r²SCAN+U predicts that Y₂AlCrO₆ (P2₁/c, #14) has an electron effective mass of 5.90 mₑ. r²SCAN+rVV10 predicts that Cs₂TeI₄Br₂ (I4/mmm, #139) has an electron effective mass of 0.33 mₑ. r²SCAN predicts that Cs₂LiCuH₄ (Fddd, #70) has an electron effective mass of 0.44 mₑ. r²SCAN+rVV10 gives LaGaSe₃ (C2/m, #12) an electron effective mass of 0.65 mₑ. r²SCAN+U predicts that Rb₅Fe₃O₆ (I4̄2d, #122) has an electron effective mass of 0.81 mₑ. r²SCAN gives NaPH (P1, #1) an electron effective mass of 0.48 mₑ. r²SCAN+rVV10 gives SrYAgSe3 (Cmcm) an electron effective mass of 0.74 mₑ. r²SCAN gives Cs₂KTmF₆ (Fm3̄m, #225) an electron effective mass of 0.48 mₑ.